[PET-OMat-S (machine-learned potential)] Cr2NCl(11-20) surface (#156), 9.4 Å thin film: γ_surf = 0.6 J/m²
[vdW-DF2] Li2TaNbO6 (#146): calculated band gap = 3.3 eV
[GGA-PBEsol] ScAl2Ga3As6 (#157), substitutional Mg impurity at the Al site, 1 out of 6: length of lattice vector a = 7.041 Å, unit cell dimension c = 6.720 Å, doped-site bond distance d_avg, averaged over the 4 nearest neighbours = 2.575 Å, lattice volume change on a per-atom basis = 0.757 %
[PBE0@PBE] K2Sn2AsSb (P3m1): calculated band gap = 0.7 eV
[GGA-PBEsol] W2MoS3Se3, P substituting for Se (site 3 of 3) in a sheet, 16.7% P: work function Φ = 5.6 eV
[rev-vdW-DF2] epsilon-FeSi (P213), (001) surface, 4.5 Å film (remark: doubtful: it includes the strain energy of another functional's geometry): γ_surf = 2.3 J/m²
[r²SCAN] Sr2CuO4(001) surface (#139), 6.0 Å thin film: work function Φ = 3.9 eV
[GGA-PBE] B2 NiAl (Pm-3m), (110) surface, 6.1 Å film: mean nearest-neighbour distance = 2.463 Å, slab thickness between the outermost nuclei = 4.267 Å, shortest interatomic distance d_min = 2.415 Å
[PW91] ordered W0.5Mo0.5(010) surface (#65), 11.1 Å thin film (remark: doubtful: it includes the strain energy of another functional's geometry): γ_surf = 2.9 J/m²
[GGA-PBEsol] Bi, (11-20) surface slab, approx. thickness 12 Å, Sn instead of the outermost Bi: work function Φ = 4.0 eV
[PW91] Co2Ni2Cu, (001) surface slab, slab thickness of about 12 Å, surface indexed in the ordered cell: net magnetization = 0.9 μB per atom
[AM05] SrTiO3 (#123), substitutional N impurity at the O site (site 2 of 2), doped with 8.33% nitrogen and biaxially strained by +1% in the (001) plane: total magnetization of the cell = 1 Bohr magnetons, largest local spin magnetic moment μ_spin = 0.467 Bohr magnetons
[GGA-PBEsol] YSc3O6 (#146), neutral Y vacancy, 40-site supercell, all Δμ = 0 relative to the elemental phases: formation energy = 12.5 eV
[LDA] BaPbZrSnO6 (#25): mean atomic volume = 14 Å³/atom
[r²SCAN] TaSi5C6 (#156): length of lattice vector a = 3.119 Å, unit cell dimension c = 15.64 Å
[GGA-PBEsol] Ti2NbC3 (#71): average distance between Nb and its 6 nearest neighbours = 2.189 Å